First-principles data

La2TiN3 (C2/c)
functional: r²SCAN
mean atomic volume: 16.1 Å3/atom

CsMnHfS3 (Cmcm)
functional: r²SCAN
mean atomic volume: 24.7 Å3/atom

SrZnTi$_2$O$_6$ (C2/c, monoclinic)
functional: r²SCAN
mean atomic volume: 14.5 Å3/atom

LiMn(PO$_4$)(OH) (lithium manganese hydroxyphosphate) (P$\bar{1}$, triclinic)
functional: r2SCAN+U
mean atomic volume: 9.6 Å3/atom